BTO in Amm2 by GW (G0W0@PBE) → computed E_g 3.64 eV [lab value: BaTiO3 (P4mm): band gap = 3.3 eV (n-type)]
Co4LuP2 in P4_2/mnm by PBEsol (remark: without LO-TO splitting) → maximum zone-center phonon frequency (no LO-TO splitting) 408 1/cm